First-principles data

1. InGaZnO4 in the amorphous state, O atom (bonded to 1 In and 3 Ga; 2.49 Å from the defect) at interstitial H (charge +1; as a hydroxyl; nearest metals Ga at 2.5 Å, Zn at 2.5 Å, Zn at 2.7 Å, Ga at 2.7 Å and Ga at 2.8 Å): HSE06 on r2SCAN geometries (remark: such values missed their lab check; a learned potential made the glass; includes a lasting rearrangement of the glass) ¹⁷O QCC (C_Q) -3.08 MHz